Computed values

1. wurtzite-phase ZnO(10-10) carrying 3.0 terminal OH/nm², 3.0 bridging OH/nm² and 3.0 H2O/nm², reaction O-H* + AlMe2(OiPr) → O-AlMe(OiPr)* + CH4 (first ligand exchange), slab model with a 1.34 nm² lateral cell: r²SCAN+rVV10 Al-O internuclear distance across the new bond in the optimized product structure 1.67 angstrom